Calculated properties

crystal & space group & case & functional & result \\
\hline
Ag$_2$GaNbO$_2$(AsO$_4$)$_2$ & Pna2$_1$ & - & r²SCAN+rVV10 & average volume per atom 13.6 Å3/atom \\
CuTeCl5 & C2 & temperature: 300, bands: hse06, carriers: electrons, doping: 19 & strained cells' levels (r²SCAN, without spin-orbit coupling) & deformation potential Ξ of the conduction band 1.8 eV \\
MnNi$_4$Al$_2$Ge & R$\bar{3}$m & (01$\bar{1}$8) face & r2SCAN & surface energy per unit area 1.47 J m⁻² \\
ordered Mg$_{0.5}$Zn$_{0.5}$O & Pna2$_1$ & temperature: 300, grain: 20 & Boltzmann equation in PET-MAD, on a structure that the potential relaxed and DFT didn't & average lattice thermal conductivity at 300 K from the Boltzmann transport equation with a machine-learned potential 24.85 W/mK; maximum directional lattice thermal conductivity κ$_{lat}$ at T = 300 K (BTE with MLIP force constants) 27.77 W/mK; min. principal κ$_L$ (300 K, BTE, MLIP) 22.42 W/mK; ratio of largest to smallest principal lattice thermal conductivity at 300 K from the phonon Boltzmann equation with a machine-learnt potential 1.24; isotopically pure mean κ$_L$ at 300 K (MLIP, BTE) 26.24 W/mK; MLIP-predicted mean relative line width of the phonon modes at 300 K from the Peierls-Boltzmann equation 0.86 % \\